Relaxed structures from a DFT study of these cases:
- an N vacancy with added 2 H near the interface of Al2SiO5 on GaN(0001)
- an N vacancy near the interface of Al2SiO5 on GaN(0001)

They can include metastable forms and reference structures, such as a clean host or a free molecule. Learned potentials proposed many of the starting structures, and made any amorphous part.

A periodic cell (Al30Ga75H6N74O76Si15, net moment 1 μB), relaxed in r2SCAN:
276
Lattice="11.4785 0 0 -0.4415 11.47 0 0.5053 -0.5656 23.5528" pbc="T T T"
N 3.588 0.938 0.021
N 7.237 8.62 0.037
N 0.996 10.151 0.03
N 0.467 1.678 0.051
N 2.696 3.979 0.077
N 8.073 5.569 0.069
N 10.282 7.862 0.057
N 9.379 10.886 0.069
Ga 8.459 0.74 0.496
Ga 5.384 1.51 0.491
Ga 7.57 3.749 0.54
Ga 3.638 7.548 0.533
Ga 10.683 3.021 0.635
Ga 4.508 4.534 0.572
Ga 1.414 5.312 0.617
Ga 9.875 6.02 0.601
Ga 6.695 6.842 0.619
Ga 0.585 8.347 0.648
Ga 5.848 9.846 0.56
Ga 2.818 10.568 0.583
Ga 2.243 2.207 0.678
Ga 8.935 9.096 0.717
Ga -0.333 11.391 0.705
N 8.467 0.704 2.477
N 5.393 1.462 2.471
N 7.593 3.759 2.506
N 4.511 4.519 2.539
N 3.614 7.578 2.527
N 5.845 9.897 2.525
N 2.755 10.633 2.546
N 2.287 2.21 2.604
N 10.681 2.999 2.578
N 1.42 5.318 2.566
N 9.821 6.058 2.559
N 6.72 6.829 2.576
N 0.558 8.351 2.58
N 8.943 9.117 2.634
N -0.352 11.39 2.62
Ga 6.711 0.203 3.165
Ga 3.64 0.941 3.182
Ga 0.514 1.715 3.224
Ga 8.903 2.485 3.165
Ga 5.829 3.247 3.151
Ga 2.747 4.024 3.167
Ga 11.138 4.785 3.2
Ga 8.042 5.543 3.174
Ga 4.944 6.308 3.166
Ga 1.881 7.083 3.224
Ga 10.271 7.833 3.225
Ga 7.153 8.611 3.203
Ga 4.078 9.356 3.17
Ga 0.999 10.132 3.225
Ga 9.346 10.914 3.221
N 6.711 0.201 5.13
N 3.619 0.953 5.146
N 8.911 2.481 5.121
N 5.827 3.249 5.11
N 2.739 4.03 5.118
N 11.137 4.778 5.145
N 8.042 5.544 5.132
N 4.944 6.313 5.125
N 4.07 9.369 5.135
N 0.511 1.71 5.163
N 1.865 7.09 5.169
N 10.265 7.849 5.173
N 7.151 8.616 5.156
N 0.982 10.14 5.173
N 9.358 10.909 5.168
Ga 2.279 2.254 5.733
Ga 11.569 -0.074 5.824
Ga 8.475 0.708 5.792
Ga 5.386 1.478 5.762
Ga 10.672 2.998 5.771
Ga 7.59 3.756 5.76
Ga 4.507 4.531 5.755
Ga 1.422 5.3 5.775
Ga 9.812 6.056 5.767
Ga 6.706 6.821 5.764
Ga 3.64 7.587 5.794
Ga 0.552 8.364 5.827
Ga 8.92 9.118 5.793
Ga 5.823 9.885 5.795
Ga 2.749 10.628 5.798
N 8.479 0.703 7.742
N 5.35 1.485 7.729
N 2.243 2.28 7.673
N 10.674 2.999 7.72
N 7.587 3.749 7.712
N 4.501 4.528 7.706
N 1.421 5.31 7.721
N 9.826 6.057 7.708
N 6.704 6.819 7.715
N 3.641 7.587 7.741
N 8.926 9.113 7.746
N 11.57 -0.083 7.793
N 0.568 8.384 7.78
N 5.816 9.89 7.751
N 2.744 10.635 7.778
Ga 3.556 0.993 8.23
Ga 2.741 4.045 8.346
Ga 11.144 4.777 8.345
Ga 8.049 5.55 8.302
Ga 6.695 0.219 8.361
Ga 0.501 1.721 8.364
Ga 8.921 2.49 8.369
Ga 5.814 3.268 8.377
Ga 4.944 6.296 8.39
Ga 1.885 7.08 8.388
Ga 10.272 7.842 8.357
Ga 7.151 8.601 8.368
Ga 9.344 10.886 8.424
Ga 4.066 9.347 8.451
Ga 0.999 10.155 8.504
H 3.117 1.141 9.837
N 8.089 5.563 10.226
N 6.704 0.245 10.279
N 0.496 1.702 10.332
N 8.95 2.497 10.328
N 5.843 3.281 10.316
N 2.746 4.039 10.316
N 11.169 4.758 10.298
N 4.957 6.24 10.341
N 1.9 7.057 10.322
N 10.307 7.817 10.29
N 7.154 8.582 10.312
N 4.1 9.249 10.4
N 9.323 10.869 10.402
N 1.01 10.154 10.525
Ga 2.268 2.27 10.821
Ga 9.84 6.048 10.849
Ga 7.615 3.813 10.854
Ga 6.726 6.782 10.878
Ga 0.573 8.311 10.95
Ga 5.855 9.896 10.918
Ga 11.515 -0.07 11.044
Ga 8.449 0.722 10.969
Ga 10.694 3.012 10.97
Ga 4.511 4.494 11.041
Ga 1.427 5.311 10.959
Ga 8.924 9.028 11.004
Ga 5.424 1.491 11.058
Ga 3.661 7.471 11.114
H 3.996 0.408 11.404
Ga 2.858 10.38 11.381
H 9.056 8.678 12.486
O 6.003 10.432 12.618
O 2.277 2.044 12.656
O 7.66 3.856 12.702
O 9.824 5.704 12.7
O 6.848 6.397 12.662
O 8.439 1.099 12.844
O 0.934 8.147 12.765
O 11.137 0.347 12.902
O 5.619 1.877 12.904
O 11.125 3.143 12.873
O 4.151 4.103 12.891
O 1.186 5.427 12.86
O 3.585 6.926 12.864
O 3.337 9.803 13.093
Al 0.667 1.762 13.472
Al 3.935 2.158 13.546
Al 7.251 2.303 13.458
Al 11.14 4.817 13.498
Al 8.224 5.458 13.501
Al 2.158 6.625 13.789
Al 9.56 0.156 13.891
O 8.145 10.089 14.013
Si 6.45 10.085 14.094
Si 0.539 8.791 14.197
Al 6.32 7.008 14.26
O 3.569 0.689 14.391
Si 4.255 4.704 14.422
Si 2.9 10.592 14.41
O 10.482 8.812 14.513
O 1.287 10.195 14.487
O 8.1 7.013 14.624
O 5.943 8.634 14.565
O 5.544 5.542 14.818
O 8.819 4.483 14.851
Al 8.809 8.612 14.855
O 0.897 1.754 15.141
O 7.283 2.366 15.137
O 4.051 3.171 15.1
O 2.947 5.468 15.103
O 1.185 7.526 15.088
O 6.491 -0.311 15.199
O 11.228 5.244 15.279
O 9.84 0.708 15.48
O 3.551 10.232 15.922
Si 9.793 4.755 16.035
Al 0.109 6.764 16.435
O 8.588 9.213 16.425
Al 1.066 0.831 16.531
Si 6.719 2.432 16.589
Al 5.608 -0.368 16.673
O 5.328 1.541 16.818
Al 3.642 2.444 16.767
O 10.126 3.366 16.862
O 0.765 10.603 16.923
Al 9.506 1.344 17.006
O 1.795 3.524 17.019
Al 2.789 5.071 16.969
O 9.705 6.117 16.955
O 2.715 0.995 17.225
O 6.654 3.895 17.215
O 1.47 6.198 17.429
O 11.166 8.162 17.402
Al 2.653 10.66 17.433
O 7.796 1.59 17.554
Al 0.249 3.246 17.73
O 4.053 3.931 17.719
O 3.894 6.64 17.69
O 6.709 6.798 17.724
Si 8.137 9.701 17.841
O 6.525 10.14 17.781
O 11.328 1.395 17.879
Si 0.389 9.432 17.996
O 9.38 -0.287 18.224
Al 8.433 6.745 18.219
O 2.024 9.075 18.228
O 4.208 10.861 18.257
Si 5.322 6.925 18.521
Al 2.415 7.345 18.455
Al 5.601 4.113 18.581
O 8.442 8.448 18.836
O 11.318 4.116 19.18
Al 5.439 10.089 19.237
O 11.228 10.185 19.238
Al 10.755 0.152 19.254
O 8.819 5.319 19.267
O 4.964 8.327 19.281
Al 7.545 1.735 19.397
O 9.168 2.554 19.458
O 5.391 5.607 19.545
O 6.205 2.832 19.628
Si 9.755 4.103 19.668
O 7.099 0.089 19.974
O 2.065 6.973 20.055
O 10.683 0.911 20.901
O 5.354 10.038 21.094
O 1.75 -0.358 21.29
O 7.662 1.987 21.343
O 1.418 2.576 21.294
O 10.112 3.831 21.297
O 2.329 4.736 21.3
O 9.389 7.309 21.293
O 6.357 7.508 21.34
O 8.048 9.867 21.344
O 4.609 2.62 21.404
O 0.237 8.656 21.448
O 2.933 9.059 21.354
Al 9.435 2.154 21.534
Si 6.239 2.946 21.509
O 6.698 4.488 21.493
Al 5.673 5.887 21.5
O 0.277 6.033 21.463
Si 2.424 6.364 21.494
O 4.056 6.69 21.496
Al 4.611 8.447 21.525
Si 6.761 10.813 21.486
Al 0.458 4.244 21.553
Al 7.934 8.149 21.688
Al 0.832 1.001 21.75
Al 3.05 3.215 21.784
Si 1.523 9.604 21.807
Si 10.874 7.326 21.852
H 4.044 0.373 22.553
H 8.541 5.017 22.602
H 9.882 10.243 22.602
N 7.181 -0.328 23.255
N 9.464 1.946 23.426
N 6.312 2.706 23.412
N 2.315 6.537 23.362
N 11.692 4.183 23.5
N 5.476 5.732 23.522
N 4.63 8.75 23.49

A periodic cell (Al30Ga75H6N74O76Si15, charge +1), relaxed in r2SCAN:
276
Lattice="11.4785 0 0 -0.4415 11.47 0 0.5053 -0.5656 23.5528" pbc="T T T"
N 3.598 0.924 0.03
N 7.248 8.611 0.04
N 1.006 10.136 0.038
N 0.479 1.662 0.058
N 2.705 3.963 0.085
N 8.086 5.558 0.073
N 10.291 7.847 0.063
N 9.394 10.872 0.075
Ga 8.472 0.724 0.493
Ga 5.395 1.498 0.492
Ga 7.583 3.739 0.541
Ga 3.648 7.535 0.538
Ga 10.697 3.002 0.645
Ga 4.517 4.52 0.573
Ga 1.425 5.294 0.627
Ga 9.888 6.006 0.607
Ga 6.708 6.831 0.619
Ga 5.857 9.833 0.557
Ga 2.828 10.554 0.586
Ga 2.253 2.192 0.685
Ga 0.594 8.332 0.654
Ga 8.947 9.082 0.719
Ga -0.319 11.378 0.714
N 8.491 0.688 2.477
N 5.413 1.449 2.478
N 7.617 3.746 2.51
N 4.521 4.506 2.547
N 3.627 7.564 2.538
N 5.859 9.878 2.526
N 2.306 2.194 2.615
N 10.706 2.981 2.593
N 1.439 5.298 2.581
N 9.842 6.042 2.569
N 6.736 6.813 2.58
N 0.576 8.335 2.592
N 8.961 9.1 2.639
N 2.771 10.62 2.555
N -0.329 11.377 2.635
Ga 6.736 0.183 3.149
Ga 5.85 3.242 3.139
Ga 3.659 0.926 3.183
Ga 0.54 1.699 3.242
Ga 8.925 2.47 3.163
Ga 2.763 4.003 3.181
Ga 11.157 4.768 3.211
Ga 8.062 5.532 3.172
Ga 4.959 6.295 3.166
Ga 1.897 7.064 3.234
Ga 10.289 7.818 3.229
Ga 7.17 8.595 3.199
Ga 4.092 9.342 3.171
Ga 1.019 10.115 3.234
Ga 9.368 10.896 3.22
N 6.751 0.174 5.112
N 8.944 2.466 5.125
N 5.857 3.255 5.099
N 2.758 3.997 5.148
N 8.067 5.536 5.135
N 4.959 6.301 5.133
N 4.084 9.356 5.146
N 3.654 0.938 5.159
N 0.552 1.692 5.196
N 11.162 4.76 5.163
N 1.884 7.065 5.188
N 10.287 7.833 5.182
N 7.171 8.597 5.157
N 1.01 10.123 5.193
N 9.389 10.888 5.172
Ga 5.443 1.472 5.705
Ga 7.624 3.748 5.744
Ga 11.593 -0.093 5.832
Ga 8.509 0.69 5.776
Ga 2.321 2.221 5.775
Ga 10.704 2.979 5.782
Ga 4.524 4.519 5.753
Ga 1.447 5.274 5.796
Ga 9.837 6.04 5.77
Ga 6.723 6.805 5.761
Ga 3.656 7.575 5.8
Ga 0.572 8.344 5.832
Ga 8.938 9.099 5.791
Ga 5.843 9.866 5.779
Ga 2.773 10.621 5.808
N 5.466 1.495 7.643
N 8.526 0.685 7.732
N 10.721 2.97 7.742
N 7.635 3.747 7.702
N 4.51 4.52 7.715
N 9.853 6.037 7.718
N 6.713 6.802 7.718
N 5.825 9.87 7.743
N 11.588 -0.103 7.809
N 2.318 2.213 7.773
N 1.453 5.268 7.755
N 3.651 7.582 7.757
N 0.586 8.364 7.794
N 8.936 9.092 7.753
N 2.767 10.652 7.818
Ga 3.72 0.982 8.211
Ga 6.746 0.192 8.299
Ga 5.858 3.283 8.315
Ga 8.07 5.546 8.296
Ga 0.54 1.686 8.391
Ga 8.953 2.473 8.356
Ga 2.771 4.003 8.394
Ga 11.165 4.755 8.36
Ga 4.952 6.29 8.393
Ga 1.899 7.054 8.395
Ga 10.283 7.823 8.358
Ga 7.157 8.584 8.363
Ga 9.365 10.861 8.422
Ga 4.072 9.344 8.451
Ga 1.007 10.137 8.502
H 4.099 1.291 9.868
N 6.71 0.216 10.229
N 8.076 5.557 10.226
N 8.943 2.478 10.323
N 5.846 3.319 10.269
N 11.17 4.732 10.32
N 1.893 7.023 10.333
N 10.28 7.79 10.296
N 7.117 8.575 10.312
N 0.495 1.657 10.372
N 2.763 3.949 10.382
N 4.931 6.257 10.354
N 4.033 9.323 10.417
N 9.302 10.844 10.408
N 0.943 10.105 10.523
Ga 5.518 1.537 10.847
Ga 7.625 3.812 10.843
Ga 9.825 6.025 10.86
Ga 6.712 6.776 10.89
Ga 5.821 9.887 10.92
Ga 8.444 0.701 10.957
Ga 2.153 2.266 11.03
Ga 10.67 2.995 10.992
Ga 1.429 5.28 10.985
Ga 0.539 8.259 10.953
Ga 8.893 9.004 11.009
Ga 11.472 -0.106 11.084
Ga 4.519 4.514 11.076
Ga 3.632 7.494 11.132
H 3.047 0.568 11.367
Ga 2.708 10.38 11.374
H 9.011 8.647 12.488
O 5.971 10.442 12.605
O 5.41 1.797 12.696
O 7.552 3.815 12.687
O 9.76 5.672 12.705
O 6.799 6.371 12.67
O 8.324 1.078 12.819
O 0.923 8.148 12.763
O 11.06 0.364 12.925
O 2.141 2.25 12.857
O 11.023 3.143 12.901
O 4.177 4.121 12.927
O 1.154 5.42 12.875
O 3.549 6.964 12.882
O 3.313 9.947 13.051
Al 7.077 2.248 13.38
Al 11.095 4.822 13.506
Al 8.158 5.418 13.516
Al 0.536 1.787 13.582
Al 3.84 2.202 13.602
Al 2.136 6.61 13.815
Al 9.458 0.163 13.892
O 8.09 10.075 14.004
Si 6.397 10.08 14.087
Si 0.503 8.776 14.198
Al 6.296 7.014 14.272
O 3.47 0.736 14.436
Si 2.848 10.632 14.425
Si 4.257 4.714 14.468
O 5.879 8.633 14.547
O 10.443 8.814 14.48
O 1.255 10.179 14.475
O 8.069 7.013 14.621
O 8.743 4.451 14.871
O 5.539 5.557 14.858
Al 8.779 8.61 14.857
O 7.002 2.393 15.045
O 4.037 3.186 15.14
O 2.936 5.477 15.12
O 1.135 7.508 15.09
O 6.426 -0.309 15.181
O 0.763 1.736 15.243
O 11.176 5.226 15.278
O 9.69 0.768 15.456
O 3.509 10.239 15.914
Si 9.739 4.739 16.038
O 8.579 9.24 16.416
Al 11.549 6.741 16.456
Al 1.042 0.801 16.601
Si 6.636 2.434 16.564
Al 5.582 -0.369 16.686
Al 3.586 2.443 16.82
O 5.266 1.527 16.855
O 10.095 3.35 16.853
O 0.74 10.568 16.921
Al 9.474 1.372 17.015
O 1.796 3.508 17.013
Al 2.779 5.071 16.999
O 9.67 6.104 16.953
O 6.609 3.893 17.201
O 2.681 0.974 17.278
O 1.445 6.186 17.439
O 11.131 8.142 17.414
O 7.746 1.6 17.5
Al 2.628 10.633 17.451
Al 11.71 3.232 17.702
O 3.872 6.631 17.707
O 6.689 6.791 17.725
O 4.025 3.927 17.762
Si 8.114 9.707 17.835
O 6.5 10.138 17.769
O 11.297 1.382 17.895
Si 0.355 9.411 18.01
O 9.341 -0.273 18.227
Al 8.41 6.736 18.234
O 1.991 9.056 18.247
O 4.185 10.828 18.26
Si 5.308 6.916 18.532
Al 2.391 7.33 18.475
Al 5.591 4.108 18.594
O 8.419 8.449 18.824
O 11.302 4.11 19.144
Al 5.428 10.08 19.242
O 11.189 10.178 19.238
Al 10.717 0.148 19.266
O 8.804 5.303 19.269
O 4.956 8.317 19.294
Al 7.533 1.725 19.372
O 9.158 2.534 19.411
O 6.205 2.828 19.631
O 5.389 5.601 19.556
Si 9.748 4.082 19.651
O 7.083 0.082 19.963
O 2.063 6.954 20.076
O 10.675 0.9 20.913
O 5.356 10.031 21.101
O 1.744 -0.378 21.291
O 7.67 1.972 21.336
O 1.419 2.562 21.3
O 10.116 3.798 21.278
O 2.332 4.721 21.315
O 9.392 7.309 21.292
O 6.364 7.501 21.345
O 8.051 9.868 21.338
O 4.617 2.604 21.413
O 2.94 9.047 21.361
Al 9.436 2.134 21.548
Si 6.247 2.934 21.509
O 6.706 4.476 21.498
Al 5.684 5.877 21.507
O 0.261 6.006 21.468
Si 2.439 6.345 21.509
O 4.065 6.677 21.508
Al 4.617 8.436 21.527
O 0.246 8.636 21.452
Si 6.763 10.811 21.482
Al 0.459 4.226 21.567
Al 7.939 8.148 21.689
Al 0.833 0.986 21.753
Al 3.055 3.197 21.79
Si 1.528 9.588 21.812
Si 10.877 7.309 21.854
H 4.054 0.36 22.562
H 8.555 5.007 22.605
H 9.907 10.227 22.609
N 7.19 -0.339 23.258
N 9.475 1.933 23.437
N 6.325 2.694 23.417
N 2.323 6.52 23.374
N 11.699 4.165 23.512
N 5.487 5.719 23.53
N 4.638 8.736 23.497

A periodic cell (Al30Ga75H6N74O76Si15, charge +1), relaxed in r2SCAN:
276
Lattice="11.4785 0 0 -0.4415 11.47 0 0.5053 -0.5656 23.5528" pbc="T T T"
N 3.598 0.924 0.03
N 7.248 8.611 0.04
N 1.006 10.136 0.038
N 0.479 1.662 0.058
N 2.705 3.963 0.085
N 8.086 5.558 0.073
N 10.291 7.847 0.063
N 9.394 10.872 0.075
Ga 8.472 0.724 0.493
Ga 5.395 1.498 0.492
Ga 7.583 3.739 0.541
Ga 3.648 7.535 0.538
Ga 10.697 3.003 0.645
Ga 4.517 4.52 0.573
Ga 1.425 5.294 0.627
Ga 9.888 6.007 0.607
Ga 6.708 6.831 0.619
Ga 5.857 9.833 0.557
Ga 2.828 10.554 0.586
Ga 2.254 2.192 0.685
Ga 0.594 8.333 0.654
Ga 8.947 9.082 0.719
Ga -0.318 11.378 0.714
N 8.491 0.688 2.477
N 5.413 1.45 2.478
N 7.617 3.746 2.51
N 4.521 4.506 2.547
N 3.627 7.564 2.538
N 5.859 9.879 2.526
N 2.306 2.194 2.615
N 10.706 2.981 2.593
N 1.439 5.299 2.581
N 9.842 6.042 2.569
N 6.736 6.813 2.58
N 0.576 8.335 2.592
N 8.961 9.101 2.639
N 2.771 10.62 2.555
N -0.329 11.377 2.635
Ga 6.736 0.183 3.149
Ga 5.85 3.242 3.139
Ga 3.659 0.926 3.183
Ga 0.54 1.7 3.242
Ga 8.925 2.47 3.163
Ga 2.763 4.003 3.181
Ga 11.157 4.769 3.211
Ga 8.062 5.532 3.172
Ga 4.959 6.295 3.166
Ga 1.897 7.064 3.234
Ga 10.289 7.818 3.229
Ga 7.17 8.595 3.199
Ga 4.092 9.342 3.171
Ga 1.019 10.115 3.234
Ga 9.368 10.896 3.22
N 6.751 0.175 5.112
N 8.944 2.466 5.125
N 5.857 3.255 5.099
N 2.758 3.997 5.148
N 8.067 5.536 5.135
N 4.959 6.301 5.133
N 4.084 9.356 5.146
N 3.654 0.938 5.159
N 0.552 1.692 5.196
N 11.162 4.76 5.163
N 1.884 7.065 5.188
N 10.287 7.833 5.182
N 7.171 8.597 5.157
N 1.01 10.123 5.193
N 9.389 10.888 5.172
Ga 5.443 1.472 5.705
Ga 7.624 3.748 5.744
Ga 11.593 -0.093 5.832
Ga 8.509 0.69 5.776
Ga 2.321 2.221 5.775
Ga 10.704 2.979 5.782
Ga 4.524 4.52 5.753
Ga 1.447 5.274 5.796
Ga 9.837 6.04 5.77
Ga 6.723 6.805 5.76
Ga 3.656 7.575 5.8
Ga 0.572 8.344 5.832
Ga 8.938 9.099 5.791
Ga 5.843 9.866 5.779
Ga 2.773 10.621 5.808
N 5.466 1.495 7.643
N 8.526 0.685 7.732
N 10.721 2.97 7.742
N 7.636 3.747 7.702
N 4.51 4.52 7.715
N 9.853 6.037 7.718
N 6.713 6.802 7.718
N 5.826 9.87 7.743
N 11.589 -0.103 7.809
N 2.318 2.213 7.773
N 1.453 5.268 7.755
N 3.651 7.582 7.757
N 0.586 8.364 7.794
N 8.936 9.092 7.753
N 2.767 10.652 7.818
Ga 3.721 0.982 8.211
Ga 6.746 0.192 8.299
Ga 5.858 3.283 8.315
Ga 8.07 5.547 8.296
Ga 0.54 1.686 8.391
Ga 8.953 2.473 8.356
Ga 2.771 4.003 8.394
Ga 11.165 4.755 8.36
Ga 4.952 6.29 8.393
Ga 1.899 7.054 8.395
Ga 10.283 7.823 8.358
Ga 7.157 8.584 8.363
Ga 9.365 10.861 8.422
Ga 4.072 9.344 8.451
Ga 1.007 10.137 8.502
H 4.099 1.291 9.867
N 6.71 0.216 10.229
N 8.076 5.557 10.226
N 8.943 2.478 10.323
N 5.846 3.319 10.269
N 11.17 4.732 10.32
N 1.893 7.023 10.333
N 10.28 7.79 10.296
N 7.117 8.575 10.312
N 0.495 1.657 10.372
N 2.763 3.949 10.382
N 4.931 6.257 10.354
N 4.033 9.323 10.417
N 9.302 10.844 10.408
N 0.943 10.105 10.523
Ga 5.518 1.537 10.847
Ga 7.625 3.812 10.843
Ga 9.825 6.025 10.86
Ga 6.712 6.776 10.89
Ga 5.821 9.887 10.92
Ga 8.444 0.701 10.957
Ga 2.153 2.266 11.03
Ga 10.67 2.995 10.992
Ga 1.429 5.281 10.985
Ga 0.539 8.259 10.953
Ga 8.893 9.004 11.009
Ga 11.472 -0.106 11.084
Ga 4.519 4.515 11.076
Ga 3.632 7.495 11.132
H 3.047 0.568 11.367
Ga 2.708 10.38 11.374
H 9.011 8.648 12.488
O 5.971 10.442 12.605
O 5.41 1.797 12.696
O 7.552 3.816 12.687
O 9.76 5.672 12.705
O 6.799 6.371 12.67
O 8.324 1.078 12.819
O 0.923 8.149 12.763
O 11.06 0.364 12.925
O 2.141 2.25 12.857
O 11.023 3.143 12.901
O 4.177 4.122 12.927
O 1.154 5.42 12.875
O 3.549 6.964 12.882
O 3.313 9.948 13.051
Al 7.077 2.248 13.38
Al 11.095 4.823 13.505
Al 8.158 5.418 13.516
Al 0.535 1.787 13.582
Al 3.84 2.202 13.602
Al 2.136 6.61 13.815
Al 9.458 0.164 13.892
O 8.09 10.075 14.004
Si 6.397 10.08 14.087
Si 0.503 8.776 14.198
Al 6.296 7.015 14.272
O 3.47 0.736 14.436
Si 2.848 10.633 14.425
Si 4.257 4.714 14.468
O 5.88 8.633 14.547
O 10.443 8.814 14.48
O 1.255 10.179 14.475
O 8.069 7.013 14.621
O 8.743 4.451 14.871
O 5.539 5.557 14.858
Al 8.779 8.61 14.857
O 7.002 2.393 15.045
O 4.037 3.186 15.14
O 2.936 5.478 15.12
O 1.135 7.508 15.09
O 6.426 -0.309 15.181
O 0.763 1.737 15.243
O 11.176 5.226 15.278
O 9.69 0.768 15.456
O 3.509 10.239 15.914
Si 9.739 4.739 16.038
O 8.579 9.24 16.416
Al 11.549 6.741 16.456
Al 1.042 0.801 16.601
Si 6.635 2.434 16.564
Al 5.582 -0.369 16.686
Al 3.586 2.443 16.82
O 5.266 1.527 16.855
O 10.095 3.35 16.853
O 0.74 10.568 16.921
Al 9.474 1.372 17.015
O 1.796 3.508 17.013
Al 2.78 5.071 16.999
O 9.669 6.104 16.953
O 6.608 3.893 17.201
O 2.681 0.974 17.278
O 1.445 6.186 17.439
O 11.131 8.142 17.414
O 7.745 1.6 17.5
Al 2.628 10.633 17.451
Al 11.71 3.232 17.702
O 3.872 6.631 17.707
O 6.689 6.791 17.725
O 4.025 3.927 17.762
Si 8.114 9.707 17.835
O 6.5 10.138 17.769
O 11.297 1.382 17.895
Si 0.355 9.411 18.01
O 9.341 -0.273 18.227
Al 8.41 6.736 18.233
O 1.991 9.057 18.247
O 4.185 10.828 18.26
Si 5.308 6.916 18.532
Al 2.391 7.331 18.475
Al 5.591 4.108 18.594
O 8.419 8.45 18.824
O 11.302 4.11 19.144
Al 5.428 10.08 19.242
O 11.188 10.178 19.238
Al 10.717 0.148 19.266
O 8.805 5.303 19.269
O 4.956 8.317 19.294
Al 7.533 1.725 19.372
O 9.158 2.534 19.411
O 6.205 2.828 19.631
O 5.389 5.601 19.556
Si 9.748 4.082 19.651
O 7.084 0.082 19.963
O 2.063 6.954 20.076
O 10.675 0.9 20.913
O 5.356 10.031 21.101
O 1.744 -0.378 21.291
O 7.67 1.972 21.336
O 1.419 2.562 21.3
O 10.116 3.798 21.278
O 2.332 4.721 21.314
O 9.393 7.309 21.293
O 6.364 7.501 21.345
O 8.051 9.868 21.338
O 4.617 2.604 21.413
O 2.94 9.047 21.361
Al 9.436 2.135 21.548
Si 6.247 2.934 21.509
O 6.705 4.477 21.498
Al 5.684 5.877 21.507
O 0.261 6.006 21.468
Si 2.439 6.346 21.509
O 4.065 6.677 21.508
Al 4.617 8.437 21.527
O 0.246 8.636 21.452
Si 6.763 10.811 21.482
Al 0.459 4.226 21.567
Al 7.939 8.148 21.689
Al 0.833 0.986 21.753
Al 3.055 3.197 21.79
Si 1.528 9.588 21.812
Si 10.877 7.309 21.855
H 4.054 0.36 22.562
H 8.555 5.007 22.605
H 9.907 10.227 22.609
N 7.19 -0.339 23.258
N 9.475 1.933 23.437
N 6.325 2.694 23.417
N 2.323 6.52 23.374
N 11.699 4.165 23.512
N 5.487 5.72 23.53
N 4.638 8.736 23.497
